Calculated properties

At the r2SCAN+rVV10 level, an inhibitor layer of CF3COOH (bound by CF3COOH → C2O2F3* + ½ H2) on clean TiN(100) (0.6 molecules per nm² in a 1.78 nm² surface cell) shows an average O-Ti bond length to the surface of 2.12 Å, a mean q$_{B}$ of the largest adsorbed fragment of each molecule of -0.81 e and a supercell dipole moment change from the uninhibited surface, positive when the positive end points to the vacuum of -0.62 e Å.